We ran DFT (r2SCAN) on the RuNi₄Y(041) surface (Cmmm) and found that its electron work function is 3.9 eV. We ran DFT (r2SCAN) on Li4CuGaSe4 (P21/m) and found that its incompressibility is 35 GPa. We ran DFT (r2SCAN) on CaSr₈BaSi₄Se₈ (R3̄m) and found that its mean atomic volume is 29 Å³ per atom. We ran DFT (r2SCAN) on Cu₄NiZr₃ (P4/mmm) and found that its maximum on-site magnetic moment is 0.61 μ_B, its μ0M is 0.12 T, its absolute value of the spin polarization at EF is 3 % and its E(lowest non-FM order) − E(FM) is 4 meV per magnetic atom. We ran DFT (r2SCAN) on AgYPoO (P4/nmm) and found that its crystal density is 8.16 g/cm3, its decomposition energy (negative if stable) is 64 meV per atom and its E_coh per atom is 4.91 eV/atom. We ran hybrid DFT (HSE06) on rock-salt magnesium monoxide and found that its enthalpy of formation is -2.8 eV/atom. Experiment gives it a formation enthalpy of -143.9 kcal/mol (rock salt). When cubic diindium trioxide is calculated with hybrid DFT (HSE06), the enthalpy of formation is -1.6 eV/atom. As measured, it has a formation enthalpy of -221.3 kcal/mol (298 K). When W₆ThLa₃O₂₄ (P1) (no spin) is calculated with hybrid DFT (HSE06), the enthalpy of formation is -2.7 eV/atom. We ran r2SCAN+U+rVV10 on the ReMoTlO₇(010) surface (Cmc2₁) and found that its surface energy σ is 0.3 J m⁻². When Cr₅Al₄Se₁₂ (P2/m) is calculated with r2SCAN+U+rVV10, the enthalpy of formation is -0.8 eV/atom. We ran DFT (r2SCAN) on Ru₈Tl₇O₂₈ (R3̄m) and found that its mean atomic volume is 12 Å³ per atom. When CuCaSrO₂I₂ (I4mm) is calculated with r2SCAN+U+rVV10, the mean atomic volume is 22 Å³ per atom. We ran r2SCAN+U on MoKO₂ (R3̄m) and found that its maximum on-site magnetic moment is 1.78 μ_B, its μ0M is 0.00 T and its E(lowest non-FM order) − E(FM) is -61 meV per magnetic atom. When SnBeP₂ (I4̄2d) is calculated with hybrid DFT (HSE06), the net spin moment is 0.0 μ_B/atom. When Li₂₃N₈H (P3m1) is calculated with hybrid DFT (HSE06), the net spin moment is 0.0 μ_B/atom. When Ba4Ti2Nb10O17F2 (I4/mmm) is calculated with DFT (r2SCAN), the enthalpy of formation is -2.8 eV/atom.